Calculated properties

Formula  Space group  Case  expt.  Method  Remark  Result
CdZnO2  #187  -  -  DFT (r2SCAN)  doubtful: the cell and its end members may not have kept one structure  mixing enthalpy with respect to P63/mmc CdO and P63/mmc ZnO 126.6 meV atom⁻¹
Sr2SCl2  P-3m1  -  -  HSE06+D3(BJ)  -  calculated E_g 4.9 eV
In3AsO4  P63  -  -  hybrid DFT (HSE06)  -  calculated E_g 1.8 eV
Al2Ta4CN  #164  -  -  PET-OMat-S (machine-learned potential)  -  shear modulus (VRH average) 91.07 GPa; VRH Young's modulus 234.4 GPa; single-crystal elastic constant C11 266.6 GPa; single-crystal elastic constant C12 93.10 GPa; single-crystal elastic constant C13 167.8 GPa; single-crystal elastic constant C33 300.5 GPa
W5Nb3  #65  -  -  SCAN  -  volume 16 Å³/atom
titanium monoselenide  #194  -  -  PBEsol+DMFT  -  calculated E_g 0.0 eV
Rh2TiHf3  #99  -  -  PET-OMAD-S (machine-learned potential)  -  shear modulus (VRH average) 56.53 GPa; VRH Young's modulus 150.1 GPa; single-crystal elastic constant C11 212.6 GPa; single-crystal elastic constant C12 123.2 GPa; single-crystal elastic constant C13 114.5 GPa; single-crystal elastic constant C33 182.5 GPa
InBiS3  #11  +1.6% biaxial strain in the (010) plane  -  DFT (PBEsol)  without LO-TO splitting  maximum zone-center phonon frequency (no LO-TO splitting) 283 1/cm
Ni2Pt  P-3m1  -  -  r²SCAN+rVV10  -  density of electronic states g(E) within roughly 0.4 eV on either side of the Fermi level 1.062 states/eV per atom; spin polarisation near the Fermi level -70.35 %; largest on-site spin moment 0.901 μ_B
FeCrV4  #123  -1% biaxial strain in the (001) plane  -  DFT (r2SCAN)  without LO-TO splitting  maximum zone-center phonon frequency (no LO-TO splitting) 354 1/cm
Sn4SiGe3  #25  +4.5% shear strain between [001] and [100]  -  hybrid DFT (HSE06)  -  strain energy 7.579 meV atom⁻¹; stress in shear 1.878 GPa
TaMoIr2  Cmmm  -  -  optB88-vdW  -  density of electronic states g(E) within roughly 0.2 eV on either side of the Fermi level 0.758 states/eV per atom; average v_F 5.416 10⁵ m/s
CdCaSrI6  #149  -  -  rVV10  -  shear modulus (VRH average) 7.15 GPa; VRH Young's modulus 18.69 GPa; maximum zone-centre phonon frequency ω_max of the modelled cell 176.0 1/cm; mixing enthalpy with respect to P-31m Ca2CdI6 and P-31m Sr2CdI6 1.329 meV atom⁻¹; Poisson's ratio (Voigt–Reuss–Hill average) 0.306
bismuth arsenate  #60  -  BiAsO4 (phase not stated): formation enthalpy = -795.21 kJ/mol (298.15 K)  r²SCAN+D3(BJ)  -  formation energy per atom -1.5 eV/atom
BaAs2Bi  C2/m  -  -  HISS  -  calculated E_g 0.7 eV
ScYCSe  #187  -  -  PET-OMAD-S (machine-learned potential)  -  volume 18 Å³/atom